First-principles data

According to PBEsol, hexagonal Mo1 N2 Zr1 (P-6m2) has a DOS within ~0.4 eV of E_F of 0.513 states/eV per atom.

According to LDA, the point defect Ti_Hf (3-fold site) in rhombohedral C5 Hf8 (R-3m) (substitution level 1/16) has a DOS within ~0.4 eV of E_F of 0.417 states/eV per atom.

At the LAK level, the point defect N_C in rhombohedral C1 Hf2 O1 (R-3m) (doped with 25% nitrogen) shows a DOS within ~0.4 eV of E_F of 0.250 states/eV per atom.

At the LDA level, Ta substituting for Nb (next to 4 C and 1 N) in Nb2Cr2CN (P4mm) (1 in 8) shows a DOS within ~0.4 eV of E_F of 0.445 states/eV per atom.

According to SCAN, the neutral point defect V_B in AlB2-type niobium diboride (24-site supercell) has a DOS within ~0.4 eV of E_F of 0.262 states/eV per atom.

At the r2SCAN level, the point defect Zr_Hf in C11b Hf2Cu (doped with 25% zirconium and biaxially strained by -0.8% in the (001) plane) shows a DOS within ~0.4 eV of E_F of 0.540 states/eV per atom.

At the PBEsol+U level, the neutral point defect O_i in cubic Ir3 V1 (Pm-3m) (32-site supercell) shows a DOS within ~0.4 eV of E_F of 0.587 states/eV per atom.

At the PBE level, monoclinic C1 Hf2 N3 Zr2 (C2/m) shows a DOS within ~0.4 eV of E_F of 0.284 states/eV per atom.

According to PBE, the point defect W_Ti in orthorhombic Al2 Co1 Pt2 Ti1 (Amm2) (substitution level 1/6) has a DOS within ~0.4 eV of E_F of 0.699 states/eV per atom, a near-E_F spin polarization of 2.35 %, a total magnetization of the cell of 2.515 Bohr magnetons and a largest atomic spin magnetic moment of 0.464 Bohr magnetons.

According to LAK, Sb substituting for Bi in rhombohedral Bi (R-3m) (6.25% Sb) (remark: doubtful) has a DOS within ~0.4 eV of E_F of 0.118 states/eV per atom.

According to r2SCAN, a neutral H interstitial in PbGe (F-43m) (32-atom cell) (remark: doubtful: the k-mesh, or the interpolation on it, may be too coarse) has a DOS within ~0.4 eV of E_F of 0.149 states/eV per atom.

According to rSCAN, Ti3C2Ge (P63/mmc) has a DOS within ~0.4 eV of E_F of 0.306 states/eV per atom.

According to PBEsol, MoAl5 (P6322) has a DOS within ~0.4 eV of E_F of 0.193 states/eV per atom.

According to r2SCAN, Ga4As3N (P-43m) (remark: doubtful) has a DOS within ~0.4 eV of E_F of 0.066 states/eV per atom.

At the r2SCAN level, the neutral point defect V_Ge in trigonal C1 Ge1 Si4 (P3m1) (24-site supercell) (remark: doubtful) shows a DOS within ~0.4 eV of E_F of 0.245 states/eV per atom.

According to LDA, Zn substituting for Pt (site 2 of 2) in TaPt3 (Pmmn) (16.7% Zn) has a DOS within ~0.4 eV of E_F of 0.462 states/eV per atom.

According to RPBE, the point defect Pb_Ti in orthorhombic Hf1 N2 Ti1 (Pmmn) (substitution level 1/8) has a DOS within ~0.4 eV of E_F of 0.344 states/eV per atom.

According to PBE, the neutral point defect V_Zr (site 2 of 3) in monoclinic Hf1 N3 Zr2 (P2/m) (24-site supercell) has a DOS within ~0.4 eV of E_F of 0.266 states/eV per atom.

According to PBE, the point defect F_O in tetragonal ruthenia (P42/mnm) (doped with 6.25% fluorine) has a DOS within ~0.4 eV of E_F of 0.620 states/eV per atom.

At the PBE level, the point defect Ni_Pt in cubic Pt1 Zn2 (Fm-3m) (substitution level 1/8) shows a DOS within ~0.4 eV of E_F of 0.325 states/eV per atom.

At the PBE level, the neutral point defect C_N in trigonal C1 N1 Nb1 Ta1 (P3m1) (36-site supercell) shows a DOS within ~0.4 eV of E_F of 0.543 states/eV per atom.

According to PBEsol, hexagonal As6 Nb5 Ta1 (P-6m2) has a DOS within ~0.4 eV of E_F of 0.270 states/eV per atom.

According to PBEsol, orthorhombic B1 Co1 Ni1 (Fmmm) (subjected to -2.4% equibiaxial strain parallel to (100), a {001} plane of the underlying tetragonal lattice) has a DOS within ~0.4 eV of E_F of 0.867 states/eV per atom, a near-E_F spin polarization of -18.05 % and a largest atomic spin magnetic moment of 0.547 Bohr magnetons.

At the PBE+D3(BJ) level, the neutral point defect V_Se in hexagonal Nb1 S1 Se1 (P-6m2) (24-site supercell) (remark: doubtful) shows a DOS within ~0.4 eV of E_F of 0.556 states/eV per atom.

At the rSCAN level, the neutral point defect V_Ru in cubic Al4 Rh1 Ru3 (Im-3m) (32-site supercell) shows a DOS within ~0.4 eV of E_F of 0.554 states/eV per atom.

At the rev-vdW-DF2 level, the point defect Bi_Se (next to 3 Nb) in hexagonal Nb1 Se4 W1 (P-6m2) (doped with 25% bismuth) shows a DOS within ~0.4 eV of E_F of 0.240 states/eV per atom.

According to PBE, the point defect Cu_Mg in tetragonal Hf2 I1 Mg1 N3 (P4/mmm) (substitution level 1/4) (remark: doubtful) has a DOS within ~0.4 eV of E_F of 0.195 states/eV per atom.

According to PBE+D3(BJ), monoclinic C1 I1 Y1 (C2/m) has a DOS within ~0.4 eV of E_F of 0.261 states/eV per atom.

At the PBEsol level, trigonal N4 Ta1 Ti2 W1 (P3m1) shows a DOS within ~0.4 eV of E_F of 0.401 states/eV per atom.

According to PBE, the point defect Ta_Zr in tetragonal dizirconium silicide (I4/mcm) (doped with 6.25% tantalum) has a DOS within ~0.4 eV of E_F of 0.523 states/eV per atom.

According to r2SCAN, tetragonal Co1 Si2 V1 Zr1 (I-4m2) has a DOS within ~0.4 eV of E_F of 0.534 states/eV per atom, a near-E_F spin polarization of 32.42 % and a largest atomic spin magnetic moment of 1.207 Bohr magnetons.

According to revPBE, an orthorhombic palladium monogermanide(0 1 0) slab (5.4 Å slab) has a DOS within ~0.4 eV of E_F of 0.437 states/eV per atom.